Calculations on nitrogen loss from adsorbed HfNCl2 (HfNCl2* → HfCl2* + N*) on the Hf/N-terminated HfN(100) slab with rev-vdW-DF2 yield a breaking Hf-N bond distance at the TS of 2.84 Å, a TS imaginary mode frequency with a frozen slab (absolute value) of 90 cm⁻¹, a Bader charge on the adsorbate in the transition state (net) of -1.42 e and a ZPE difference between transition state and initial state of -0.04 eV.